Simulation summary

## Ba4Hg2BiAsSb2 (space group Pm, monoclinic)
r2SCAN0 results
computed lowest direct bandgap: 1.203 eV

## CsMg4PAs2 (space group P4/mmm)
r2SCAN meta-GGA results
remark: without LO-TO splitting
top zone-centre optical mode: 324 cm⁻¹